Task: estimate the DFT-r2SCAN result for orthorhombic Lu₂Ir₃Al₉ (Cmcm, #63).
Answer: incompressibility 145 GPa

Task: estimate the DFT-r2SCAN result for CsMg4B3N6 (P-1).
Answer: incompressibility 55 GPa

Task: estimate the r2SCAN+U+rVV10 result for monoclinic Fe₁₀O₁₁ (C2, #5).
Answer: incompressibility 143 GPa

Task: estimate the DFT-r2SCAN result for trigonal Hf₂ZrGe₂C₂ (P-3m1, #164).
Answer: incompressibility 161 GPa

Q: What does DFT-r2SCAN give for cubic YV₃₁C₃₂ (Pm-3m, #221)?
A: The incompressibility is 302 GPa.

Q: What does DFT-r2SCAN give for tetragonal MgBeSe₂ (I-42d, #122)?
A: The incompressibility is 63 GPa.

Task: estimate the DFT-r2SCAN result for hexagonal KTa₂W₂N₅ (P-6m2, #187).
Answer: incompressibility 261 GPa

Task: estimate the DFT-r2SCAN result for orthorhombic HfTa (Cmmm, #65).
Answer: incompressibility 146 GPa

Q: What does DFT-r2SCAN give for hexagonal CsNb₃Sn₅ (P6/mmm, #191)?
A: The incompressibility is 28 GPa.

Task: estimate the DFT-r2SCAN result for orthorhombic nickel titanate (NiTiO₃) (Imm2, #44).
Answer: incompressibility 159 GPa

Q: What does DFT-r2SCAN give for triclinic Cu₆Zn₇Al₄Se₈S₈ (P1, #1)?
A: The incompressibility is 74 GPa.

Task: estimate the DFT-r2SCAN result for LaAgTa2O7 (Imma).
Answer: incompressibility 178 GPa

Q: What does DFT-r2SCAN give for tetragonal KIr₂Ge₂ (I4/mmm, #139)?
A: The incompressibility is 54 GPa.

Q: What does DFT-r2SCAN give for monoclinic ThCN (C2/m, #12) (no spin)?
A: The incompressibility is 106 GPa.

Task: estimate the DFT-r2SCAN result for monoclinic TiSi₂O₆ (C2/c, #15).
Answer: incompressibility 114 GPa

Task: estimate the r2SCAN+U result for cubic Ni₁₆AlSi₇O₃₂ (P-43m, #215).
Answer: incompressibility 220 GPa

Q: What does DFT-r2SCAN give for orthorhombic Pd₃AsSe₂S₃ (P2₁2₁2₁, #19)?
A: The incompressibility is 58 GPa.

Q: What does DFT-r2SCAN give for Nb2CSe2 (R-3m)?
A: The incompressibility is 56 GPa.

Q: What does r2SCAN+rVV10 give for monoclinic TaVO₄ (P2/c, #13)?
A: The incompressibility is 225 GPa.

Task: estimate the r2SCAN+D4 result for rhombohedral La₄SeSI₄ (R-3m, #166).
Answer: incompressibility 23 GPa

Task: estimate the DFT-r2SCAN result for monoclinic La₄Y₂O₉ (C2/m, #12).
Answer: incompressibility 136 GPa

Q: What does r2SCAN+U give for AlVO3 (R-3)?
A: The incompressibility is 239 GPa.

Q: What does DFT-r2SCAN give for cubic Y₄AlSe₃ (Pm-3m, #221)?
A: The incompressibility is 73 GPa.

Q: What does r2SCAN+U give for monoclinic CuNiO₂ (C2/m, #12)?
A: The incompressibility is 175 GPa.